Calculated properties

According to r2SCAN, Al₅AsInN₅ (P3m1) has a mean density of states in a window of roughly ±0.4 eV centred on EF of 0.098 states/eV per atom.
At the WC level, a Cl substitutional on S in FeRh₂S₄ (I4₁/amd) (1 out of 16) (remark: doubtful: the run may have ended in a false, metastable or unconverged electronic or spin state) shows a spin polarisation in the vicinity of the Fermi level of -7.00 % and a total spin moment per cell of 2.413 μ_B.
According to HSE06+D3(BJ), OSeTe (P2₁/m) has a theoretical maximum gap around the Fermi energy of 1.956 eV and a theoretical HOMO-LUMO gap of 1.956 eV.
According to HSE06, Sc5RuAu4 (P4/mmm) has a theoretical band-gap energy of 0.00 eV.
At the PBEsol level, a neutral N vacancy (next to 3 Hf and 3 Zr) in Hf2Zr2N3 (R3m) (28-atom cell) (remark: doubtful: the average over energy may be far from the value at the Fermi level itself, and can even change the other way) shows a mean density of states in a window of roughly ±0.4 eV centred on EF of 0.471 states/eV per atom.
At the DSH level, BrCl₂₃Cs₈Rh₄Tl₄ (P4mm) (remark: doubtful: the step to a band edge, which was taken from another method's bands, may not hold here) shows a theoretical maximum gap around the Fermi energy of 5.147 eV and a theoretical HOMO-LUMO gap of 5.147 eV.
According to r2SCAN, NaTi5Se8 (C2/m) has a mean density of states in a window of roughly ±0.4 eV centred on EF of 0.670 states/eV per atom.
At the BEEF-vdW level, Sc substituting for Au in Nb3Au (Pm-3n) (1 in 8) shows a mean density of states in a window of roughly ±0.4 eV centred on EF of 1.167 states/eV per atom.
According to PET-OMat-S (machine-learned potential), BiInTe₂ (R-3m) has a c44 of 24.64 GPa, a νH of 0.263, a longitudinal wave velocity of the polycrystalline aggregate of 2.513 km s⁻¹, a polycrystalline shear wave velocity of 1.425 km s⁻¹ and an elastic Debye temperature θD of 144.2 K.
At the PBEsol+U level, AlB2-type gadolinium diboride shows a net magnetic moment μ of 2.45 Bohr magnetons per atom.
According to r2SCAN, the (010) GaIn₄Te₅ surface (Immm) (6.1 Å thick layer) has an electron work function of 4.41 eV.
According to HSE06, S₅SeSr₆ (C2/m) has an E_form of -2.30 eV atom⁻¹.
According to HSE06, a Zn substitutional on Ag (next to 2 Ag, 6 Ca and 1 Sr) in Ag₄Ca₃Sr (Pmm2) (1 out of 16) has a mean density of states in a window of roughly ±0.4 eV centred on EF of 0.478 states/eV per atom.
According to r²SCAN+rVV10, the (110) Al₃CoCu₂Hf₂Zr surface (Amm2) (7.5 Å thick layer) (remark: doubtful: it includes the strain energy of another functional's geometry) has a surface energy per unit area of 2.64 J/m2.
At the PBEsol level, the (100) OSc₂Sn₂Ti₂ surface (I4/mmm) (10.3 Å thick layer) shows a surface energy per unit area of 1.53 J/m2.
According to HSEsol, CoCu₅Ni₂ (Pm) has a mean density of states in a window of roughly ±0.4 eV centred on EF of 0.265 states/eV per atom, a spin polarisation in the vicinity of the Fermi level of -19.57 % and a maximum atom-resolved spin moment of 2.180 μ_B.
At the r²SCAN+SOC level, NbPt₆Sn (P4/mmm) shows a mean density of states in a window of roughly ±0.4 eV centred on EF of 0.583 states/eV per atom.
According to r²SCAN+SOC, a Re substitutional on Mo (next to 2 V and 6 W) in Mo₆VW₅ (Immm) (1 out of 12) has a mean density of states in a window of roughly ±0.4 eV centred on EF of 0.453 states/eV per atom.
According to PBEsol, the (10-10) Al₃AuSi₂Y₃ surface (P-62m) (17.9 Å thick layer) has a theoretical band-gap energy of 0.00 eV.
According to HSE06, a neutral Cu vacancy (11-fold site) in CaCu8As4 (I4/m) (26-atom cell) has a mean density of states in a window of roughly ±0.4 eV centred on EF of 0.258 states/eV per atom.
According to PBEsol, the (110) AsMnMo surface (F-43m) (7.9 Å thick layer) has an electron work function of 4.45 eV.
At the r2SCAN level, La substituting for Ba (site 2 of 2) in Ba6NO3F2 (C2/m) (1 in 18) shows a lattice parameter a of 6.797 Å, a b of 11.80 Å, a unit-cell parameter c of 6.816 Å, an average distance from the impurity site to the 6 nearest atoms of 2.583 Å and a volume change per atom of -1.322 %.
According to r2SCAN, a neutral vacant Ba site (20-fold site) in B₂Ba₃Rh₇ (C2/m) (36-atom supercell) has a mean outward relaxation of the nearest neighbours around the defect of -0.086 Å and a largest host-atom relaxation distance of 0.669 Å.
According to HSE06+D3, Al₂Se₅ (C2/m) has a theoretical band-gap energy of 2.17 eV.
According to PBEsol, AgCu2 (P-3m1) has a mean density of states in a window of roughly ±0.4 eV centred on EF of 0.294 states/eV per atom.
At the optPBE-vdW level, the (100) Br₅Cs₂FRe surface (I4mm) (14.9 Å thick layer) (remark: not the ground state) shows a conduction band minimum below the vacuum level of 4.78 eV.
At the mTASK level, Nb₂PtS₄Se₂ (C2/m) shows a mean density of states in a window of roughly ±0.4 eV centred on EF of 0.128 states/eV per atom.
At the r²SCAN+D3(BJ) level, a neutral Ga interstitial in YPd5Ga (P4/mmm) (28-atom cell) shows a mean density of states in a window of roughly ±0.4 eV centred on EF of 0.207 states/eV per atom.
At the TASK level, AgSe₃SrY (P2₁/m) shows a hole effective mass (harmonic mean over directions) of 0.753 m_0.
At the TM level, the (010) Hf₂N₆Sc₃Zr surface (C2/m) (9.5 Å thick layer) shows a mean density of states in a window of roughly ±0.2 eV centred on EF of 0.490 states/eV per atom.
At the HISS level, a neutral vacant Zn site (site 3 of 3) in CdO₆Zn₅ (C2/m) (24-atom supercell) shows a total spin moment per cell of 2 μ_B.
According to optB88-vdW, Hf2CN4 (P-3m1) has a K0 of 175 GPa.